crystal & symmetry & method & remark & calculated largest energy gap near the Fermi level [eV] \\
\hline
KAuCl4 & P2_1/c & HSE06@PBE & doubtful & 2.819 \\